First-principles data

When AgTaO3 (silver tantalate) [C2/m] is calculated with G0W0 from r2SCAN, the theoretical G0W0 band gap is 3.52 eV.
We ran r2SCANh on Ca3Pd2Sn2 [Pbcm] and found that its V/N is 25 A^3/atom.
We ran DFT (r2SCAN) on TcCd8Zn7Si16P32 [C2] and found that its theoretical density is 3.75 g/cm^3, its ΔE vs. competing phases is 49 meV per atom and its cohesive energy is 3.56 eV atom⁻¹.
We ran r2SCAN+rVV10 on CuSbS (011) [Pnma] and found that its surface energy is 0.5 J/m².
When Cu6Ge [R-3] (slab: large) is calculated with DFT (r2SCAN), the E_ad of F using r²SCAN is -0.282 eV.
We ran DFT-PBEsol on ZrRuSi [P-62m] and found that its modulus of rigidity is 109 GPa and its E-modulus is 278 GPa.
When LaCuSn [P63/mmc] is calculated with r2SCAN, from the Fermi surface, the mean plasma frequency is 2.02 eV.
When Y4C7 [P21/c] is calculated with HSE06 with spin-orbit coupling, the offset of the lowest direct bandgap above the fundamental bandgap (HSE06 hybrid functional with spin–orbit interaction) is 0.37 eV and the SOC-induced band gap narrowing (HSE06) is 0.00 eV.
When CsCl-type TiRu (110) is calculated with RPA, on RPBE's structures, the E_ads^RPA(CO) is -1.81 eV.
When Ac3Mg2Au3In [Amm2] is calculated with DFT (r2SCAN), the E_form is -0.7 eV atom⁻¹.
When Zr3C [R-3m] is calculated with DFT-PBEsol, the V/N is 18 A^3/atom.
We ran BEEF-vdW on a H interstitial (H_i) in Pd14AgSb [P4/mmm] and found that its difference in total cell magnetic moment (with minus without one interstitial H atom) is 0.00 μB.
We ran hybrid DFT (HSE06) on LaB2O4Cl [P-1] and found that its theoretical E_g is 6.7 eV.
We ran DFT (r2SCAN) on Y2Rh3Ga [R-3m] and found that its bulk modulus B is 141 GPa.
When In4SbTe3 [I4/mmm] is calculated with DFT (r2SCAN), the V/N is 30 A^3/atom.
We ran r2SCAN+rVV10 on K2SiAs2 [Ibam] and found that its ionisation energy of a hydrogen-like donor is 198.4 meV, its orbit radius of a donor electron in the hydrogenic model is 4.3 Å and its total (electronic + ionic) dielectric constant ε_0 for screening of a point charge is 8.9.